Simulation summary

amorphous Al2O3 with 7.2 OH per nm², reaction O-H* + GeCl4 → O-GeCl3* + HCl, 1.11 nm² cell, gas at 10 Pa
functional: transition-state theory on HSE06-D3(BJ)//r²SCAN+rVV10
remark: r2SCAN+rVV10 missed its lab check on sticking probabilities; includes a surface proton's move; one patch of a glass that a learned potential made; the slab has a lower form
activation energy for reaction out of the adsorbed state from the Arrhenius equation at 250 °C: 0.28 eV
log10(k/s⁻¹) from the adsorbed state at 250 °C: 9.8

pristine Mo(110), reaction MoCl5 → MoCl4* + Cl* at a full inhibitor layer of hexafluoroacetylacetone (enol) (bound by Hhfac → C5HO2F6* + ½ H2; 2.6 per nm²), 1.54 nm² supercell, gas pressure 10 Pa
functional: transition-state theory on rev-vdW-DF2//r²SCAN+rVV10
remark: not checked against measurements; from a constrained structure, not a true saddle; the top may be a constrained point on the way into the layer; with estimated vibrations
activation energy for reaction out of the adsorbed state from the Arrhenius equation at 400 °C: 1.03 eV
log10(k/s⁻¹) from the adsorbed state at 400 °C: 4.5
log₁₀ of the forward reaction rate per surface site (s⁻¹) at 400 °C, back reaction ignored: -6.2

bare W(110), reaction Mo(C6H6)2 → C12H11Mo* + H* (by C-H scission) at a full inhibitor layer of aniline (bound by aniline → C6H6N* + ½ H2; 2.0 per nm²), 1.48 nm² cell, gas at 10 Pa
functional: transition-state theory on rev-vdW-DF2//r²SCAN+rVV10
remark: not checked against measurements; a spectator ligand has slipped on or left its metal; an unconfirmed saddle; other bonds change too; with estimated vibrations
activation energy for reaction out of the adsorbed state from the Arrhenius equation at 250 °C: 1.04 eV
log10(k/s⁻¹) from the adsorbed state at 250 °C: 1.9
log10 of the rate constant of the reverse reaction in s⁻¹ at 250 °C: 10.3

MoOCl4-reacted AlN(0001) (N-H* → N-MoOCl3*, HCl byproduct) with an initial termination of NH2 on 3/4 and NH3 on 1/4 of the top Al sites, reaction MoOCl3* + H2 → MoHOCl2* + HCl, 1.00 nm² supercell, gas pressure 10 Pa
functional: transition-state theory on HSE06-D3(BJ)//r²SCAN+rVV10
remark: not checked against measurements; the polar slab has an unscreened field; the precursor's own reaction is doubtful; the reference surface relaxed to a lower form
activation energy for reaction out of the adsorbed state from the Arrhenius equation at 250 °C: 0.91 eV
log10(k/s⁻¹) from the adsorbed state at 250 °C: 1.3
log10 of the rate constant of the reverse reaction in s⁻¹ at 250 °C: 11.2
Arrhenius activation energy for product desorption into the gas phase at 250 °C: 0.46 eV
decadic logarithm of the rate constant for release of the gaseous product from the surface in s⁻¹ at 250 °C: 10.9
log10 of the probability of reaction per gas-surface collision at 250 °C: -11.7

β-Si3N4(0001) slab with surface densities of 6.0 nm⁻² for Cl and 6.0 nm⁻² for NH, reaction Cl* + BuSH → SBu* + HCl (BuSH = butanethiol), 1.50 nm² supercell, gas pressure 10 Pa
functional: transition-state theory on ωB97M-V//r²SCAN+rVV10
remark: r2SCAN+rVV10 missed its lab check on sticking probabilities
activation energy for reaction out of the adsorbed state from the Arrhenius equation at 250 °C: 2.06 eV
log10(k/s⁻¹) from the adsorbed state at 250 °C: -9.0
log10 of the rate constant of the reverse reaction in s⁻¹ at 250 °C: -5.3
log10 of the probability of reaction per gas-surface collision at 250 °C: -22.4

Si0.5Ge0.5(100), with OH on each dimer's Si and H on its Ge, on alternate sides of the row, reaction OH* + aniline → NHPh* + H2O, 1.22 nm² supercell, gas pressure 10 Pa
functional: transition-state theory on r²SCAN+rVV10
remark: this method missed its lab check on sticking probabilities; one random arrangement of the alloy; with estimated vibrations
activation energy for reaction out of the adsorbed state from the Arrhenius equation at 250 °C: 1.53 eV
log10(A / s⁻¹) for the reaction from the adsorbed state at 250 °C: 12.0
log10(k/s⁻¹) from the adsorbed state at 250 °C: -2.7
log10 of the rate constant of the reverse reaction in s⁻¹ at 250 °C: 0.5
log10 of the probability of reaction per gas-surface collision at 250 °C: -14.0

amorphous SiO2 with 4.1 OH/nm², reaction [C5H12O2Si]H* + RuO4 → [C5H12O2Si]ORuO2(OH)* at a full inhibitor layer of trimethoxy(propyl)silane (bound by Si(nPr)(OMe)3 + H* → SiC5H13O2* + CH4O; 2.8 per nm²), less one molecule per cell,, 1.45 nm² supercell, gas pressure 10 Pa
functional: transition-state theory on rev-vdW-DF2//r²SCAN+rVV10
remark: not checked against measurements; one patch of a glass that a learned potential made; the slab has a lower form; with estimated vibrations
activation energy for reaction out of the adsorbed state from the Arrhenius equation at 250 °C: 0.78 eV
log10(k/s⁻¹) from the adsorbed state at 250 °C: 3.8
log10 of the rate constant of the reverse reaction in s⁻¹ at 250 °C: -3.5
log10 of the probability of reaction per gas-surface collision at 250 °C: -7.5

hydroxylated m-ZrO2(-111) surface (4.5 bridging OH/nm²), reaction O-H* + MoOF4 → O-MoOF3* + HF, 1.33 nm² supercell, gas pressure 10 Pa
functional: transition-state theory on HSE06-D3(BJ)//r²SCAN+rVV10
remark: r2SCAN+rVV10 missed its lab check on sticking probabilities; a lower path may exist; includes a rearrangement of the surface
activation energy for reaction out of the adsorbed state from the Arrhenius equation at 250 °C: 0.74 eV
log10(k/s⁻¹) from the adsorbed state at 250 °C: 5.8

amorphous HfO2 with 6.7 OH per nm², reaction C4H4N* + H2O → pyrrole + OH* at a full inhibitor layer of pyrrole (bound by pyrrole + OH* → C4H4N* + H2O; 3.3 per nm²), 1.19 nm² cell, gas at 10 Pa
functional: transition-state theory on HSE06-D3(BJ)//r²SCAN+rVV10
remark: r2SCAN+rVV10 missed its lab check on layers' densities and losses; a higher saddle may lie on the way; one patch of a glass that a learned potential made
activation energy for reaction out of the adsorbed state from the Arrhenius equation at 250 °C: 0.49 eV
log10(k/s⁻¹) from the adsorbed state at 250 °C: 7.3
log10 of the rate constant of the reverse reaction in s⁻¹ at 250 °C: 4.5
log10 of the probability of reaction per gas-surface collision at 250 °C: -0.7

amorphous Ta2O5 with 4.7 OH per nm², reaction O-H* + MoO2Cl2 → O-MoO2Cl* + HCl at a full inhibitor layer of (dimethylamino)trimethylsilane (bound by SiMe3(NMe2) + H* → SiC3H9* + C2H7N; 3.9 per nm²), 1.27 nm² cell, gas at 10 Pa
functional: transition-state theory on rev-vdW-DF2//r²SCAN+rVV10
remark: not checked against measurements; from a constrained structure, not a true saddle; one patch of a glass that a learned potential made; the constraint may raise the top; the slab has a lower form; the true top may be higher; with estimated vibrations
activation energy for reaction out of the adsorbed state from the Arrhenius equation at 400 °C: 2.59 eV
log10(k/s⁻¹) from the adsorbed state at 400 °C: -8.6
log10 of the probability of reaction per gas-surface collision at 400 °C: -23.5

Si(100)-p(2×2) (bare surface, buckled dimers), reaction SiH3Cl → SiH3* + Cl*, 1.18 nm² supercell, gas pressure 10 Pa
functional: transition-state theory on r²SCAN+rVV10
remark: this method missed its lab check on sticking probabilities; a lower path may exist; with estimated vibrations
activation energy for reaction out of the adsorbed state from the Arrhenius equation at 250 °C: 0.15 eV
log10(A / s⁻¹) for the reaction from the adsorbed state at 250 °C: 11.7
log10(k/s⁻¹) from the adsorbed state at 250 °C: 10.3
log10 of the rate constant of the reverse reaction in s⁻¹ at 250 °C: -7.5
log10 of the probability of reaction per gas-surface collision at 250 °C: -1.4

clean TiN(100) surface, reaction Mo(NtBu)2(NMe2)2 → Mo(NtBu)2(NMe2)* + NMe2* (Mo(NtBu)2(NMe2)2 = bis(tert-butylimido)bis(dimethylamido)molybdenum) at a full inhibitor layer of butanal (bound by butanal → C4H7O* + ½ H2; 5.6 per nm²), 1.78 nm² supercell, gas pressure 10 Pa
functional: transition-state theory on r²SCAN+rVV10
remark: not checked against measurements; from a constrained structure, not a true saddle; its electronic state is in doubt; the inhibitors move aside, over an unknown barrier; with estimated vibrations
activation energy for reaction out of the adsorbed state from the Arrhenius equation at 250 °C: 4.41 eV
log10(A / s⁻¹) for the reaction from the adsorbed state at 250 °C: 8.6
log10(k/s⁻¹) from the adsorbed state at 250 °C: -33.9

amorphous MoO3, OH coverage 4.1 nm⁻² (native MoOx model), reaction O-H* + Ru(chd)(CO)3 → O-Ru(CO)3(chd·H)* (Ru(chd)(CO)3 = tricarbonyl(1,3-cyclohexadiene)ruthenium), 1.46 nm² supercell, gas pressure 10 Pa
functional: transition-state theory on r²SCAN+rVV10
remark: this method missed its lab check on sticking probabilities; an electron probably moves on adsorption; one patch of a glass that a learned potential made; with estimated vibrations
activation energy for reaction out of the adsorbed state from the Arrhenius equation at 250 °C: 0.85 eV
log10(A / s⁻¹) for the reaction from the adsorbed state at 250 °C: 12.6
log10(k/s⁻¹) from the adsorbed state at 250 °C: 4.4
log₁₀ of the forward reaction rate per surface site (s⁻¹) at 250 °C, back reaction ignored: -1.0

pristine Co(0001), reaction [C4H9S]* + HfCl4 → Cl* + [C4H9S]HfCl3 at a full inhibitor layer of butanethiol (bound by BuSH → C4H9S* + ½ H2; 6.1 per nm²), less one molecule per cell,, 1.47 nm² supercell, gas pressure 10 Pa
functional: transition-state theory on r²SCAN+rVV10
remark: not checked against measurements; from a constrained structure, not a true saddle; the products lie above the transition state; the top may be a constrained point on the way into the layer; with estimated vibrations
activation energy for reaction out of the adsorbed state from the Arrhenius equation at 250 °C: 0.52 eV
log10(A / s⁻¹) for the reaction from the adsorbed state at 250 °C: 13.6
log10(k/s⁻¹) from the adsorbed state at 250 °C: 8.5
log10 of the probability of reaction per gas-surface collision at 250 °C: -9.1

Cu2O(100) slab with 5.6 bridge-bonded OH per nm² (native Cu oxide model), reaction [C2H5O]* + HfCl4 → Cl* + [C2H5O]HfCl3 at a full inhibitor layer of ethanol (bound by EtOH + OH* → C2H5O* + H2O; 5.6 per nm²), 1.43 nm² supercell, gas pressure 10 Pa
functional: transition-state theory on r²SCAN+rVV10
remark: not checked against measurements; a higher saddle may lie on the way; an unconfirmed saddle; with estimated vibrations
activation energy for reaction out of the adsorbed state from the Arrhenius equation at 250 °C: 0.73 eV
log10(A / s⁻¹) for the reaction from the adsorbed state at 250 °C: 12.5
log10(k/s⁻¹) from the adsorbed state at 250 °C: 5.5
log10 of the probability of reaction per gas-surface collision at 250 °C: -8.6

pristine Ru(0001), reaction HfCp(NMe2)3 → C11H22HfN3* + H* (by C-H scission; HfCp(NMe2)3 = (cyclopentadienyl)tris(dimethylamido)hafnium) at a full inhibitor layer of acetic acid (bound by AcOH → C2H3O2* + ½ H2; 7.6 per nm²), less one molecule per cell,, 1.57 nm² supercell, gas pressure 10 Pa
functional: transition-state theory on rev-vdW-DF2//r²SCAN+rVV10
remark: not checked against measurements; with estimated vibrations
activation energy for reaction out of the adsorbed state from the Arrhenius equation at 250 °C: 1.34 eV
log10(k/s⁻¹) from the adsorbed state at 250 °C: -4.6
log10 of the probability of reaction per gas-surface collision at 250 °C: -19.6

bare Cu(111), reaction Hf(NMe2)4 → C8H23HfN4* + H* (by C-H scission; Hf(NMe2)4 = tetrakis(dimethylamido)hafnium) at a full inhibitor layer of 1,3-dimethylimidazol-2-ylidene (bound by IMe → C5H7N2* + ½ H2; 3.4 per nm²), less one molecule per cell,, 1.48 nm² cell, gas at 10 Pa
functional: transition-state theory on r²SCAN+rVV10
remark: not checked against measurements; from a constrained structure, not a true saddle; its electronic state is in doubt; the inhibitors move aside, over an unknown barrier; with estimated vibrations
activation energy for reaction out of the adsorbed state from the Arrhenius equation at 250 °C: 1.50 eV
log10(A / s⁻¹) for the reaction from the adsorbed state at 250 °C: 9.9
log10(k/s⁻¹) from the adsorbed state at 250 °C: -4.5
log10 of the probability of reaction per gas-surface collision at 250 °C: -14.3